## Rb3Li4TlCo6W4O22 in P1
r²SCAN+U results
modulus of elasticity in shear: 15 GPa
elastic modulus (E): 40 GPa

## C9 Cr1 Mo6 Re2 in P-62m
r2SCAN meta-GGA results
incompressibility: 381 GPa